We ran PBEsol ΔSCF on r2SCAN+rVV10 geometries on a Cl atom (in AlCl2; bonded to Al, and to Hf of the surface; accepting an H bond from O) of the adsorbed product of the step O-H* + AlCl3 → O-AlCl2* + HCl on hydroxylated monoclinic HfO2(001), with 7.6 bridging OH per nm² (coverage 0.95 per nm²) (remark: its lab check passed, but had no case like this; the product may have lower forms) and found that its core-level Cl 2p3/2 binding energy (from the vacuum level of the adsorbate-free surface, calibrated to one measured line) is 203.80 eV.